Simulation summary

Task: estimate the SOGGA result for Sn substituting for Al in La4AgZn2Al (R-3m) (1 in 4) (remark: doubtful: it includes the strain energy of another functional's geometry).
Answer: energy of substitution -0.89 eV

Task: estimate the DFT (r2SCAN) result for a neutral vacant Sc site (Va_Sc) (site 2 of 3) in Sc₅Rh₆Ga (Immm) (cell size N_atoms = 24).
Answer: average DOS within approximately ±0.4 eV of the Fermi level 0.323 states/eV per atom

Q: What does hybrid DFT (HSE06) give for Ge incorporated on the In sublattice (Ge_In) in Y₆RuIn₂ (P31m) (site fraction 1/6) (remark: doubtful: the cells may differ in a second way, such as a distortion that only some of them made, so their differences needn't come from the stated change)?
A: The energy of substitution is -1.11 eV.

Q: What does DFT (r2SCAN) give for L12 ScRh₃(311) surface (3.5 Å thick film)?
A: The γ_surf is 2.38 J m⁻².

Task: estimate the DFT (r2SCAN) result for MgTaRh₂(100) surface (I4/mmm) (6.3 Å thick film).
Answer: average DOS within approximately ±0.2 eV of the Fermi level 0.875 states/eV per atom

Q: What does hybrid DFT (HSE06) give for a neutral Ir interstitial (Irᵢ) in BaIrGa₂ (P6₃/mmc) (32-atom simulation cell, with respect to the elemental phases) (remark: doubtful: it includes the strain energy of another functional's geometry)?
A: The ΔEf is 0.94 eV.

Q: What does rVV10 give for Y incorporated on the Ta sublattice (Y_Ta) in Hf₂TaS₄Se₂ (P3m1) (site fraction 1/4)?
A: The energy of substitution is -2.63 eV.

Task: estimate the r2SCAN+rVV10 result for HfTiMo2N4 (C2/m).
Answer: mean atomic volume 10.4 Å³ per atom

Task: estimate the hybrid DFT (HSE06) result for ordered In₀.₂Al₀.₈As₀.₆Sb₀.₄(010) surface (Imm2) (4.2 Å thick film).
Answer: calculated band gap 2.04 eV

Task: estimate the HSE06+D3(BJ) result for a neutral Sn interstitial (Snᵢ) in HfSn₃S₆Se₂ (P3m1) (36-atom simulation cell, with respect to the elemental phases) (remark: doubtful: it includes the strain energy of another functional's geometry).
Answer: ΔEf 0.57 eV

Task: estimate the hybrid DFT (HSE06) result for a neutral Al vacancy (next to 4 P) in Al8P6AsSb (Amm2) (32-atom cell) (remark: doubtful: the run may have ended in a false, metastable or unconverged electronic or spin state).
Answer: calculated largest eigenvalue gap in the neighborhood of the Fermi level 1.166 eV and calculated HOMO-LUMO energy gap ΔEHL 0.000 eV

Q: What does hybrid DFT (HSE06) give for Cd₃Zn₄S₃Te₄ (R3m)?
A: The calculated largest eigenvalue gap in the neighborhood of the Fermi level is 0.763 eV and the calculated HOMO-LUMO energy gap ΔEHL is 0.763 eV.

Q: What does SCAN+rVV10 give for Ga incorporated on the Pd sublattice (Ga_Pd) in PdSe₂ (Pa3̄) (site fraction 1/8)?
A: The average DOS within approximately ±0.4 eV of the Fermi level is 0.544 states/eV per atom.

Task: estimate the DFT (LDA) result for Cd substituting for In in In3Te4 (P-43m) (1 in 12).
Answer: average DOS within approximately ±0.4 eV of the Fermi level 0.385 states/eV per atom

Q: What does DFT (PBEsol) give for Co₉PdB₄P₂ (C2/m) (two widely spaced dopants)?
A: The average DOS within approximately ±0.4 eV of the Fermi level is 0.904 states/eV per atom, the spin polarisation in the vicinity of the Fermi level is -17.67 %, the total magnetic moment per cell is 5.311 μ_B, the maximum spin magnetic moment on a single atom is 0.555 μ_B and the defect pairing energy (negative when pairing is favourable) is -0.179 eV.

Q: What does hybrid DFT (HSE06) give for the (001) surface of BaRh4Sn6 (I-42m) (4.8 Å film)?
A: The calculated band gap is 0.00 eV.